PBEsol gives Ni3RuSi8 (space group Pm-3m) (+2.4% biaxial strain in the (001) plane) a density of states within about 0.4 eV of the Fermi level of 0.251 states/eV per atom and a mean in-plane stress, positive in tension of 3.846 GPa.